DFT results

compound, symmetry, functional, magnetic moment per atom [μB/atom]
diamond cubic Si, Fd-3m, r²SCAN, 0.0
hexagonal tantalum diboride, -, r2SCAN+rVV10, 0.0